Computed values

crystal  space group  theory  density of states within about 0.4 eV of the Fermi level [states/eV per atom]
ordered Mg0.5Zn0.5Rh  P4/mmm, No. 123  DFT-HSE06  0.378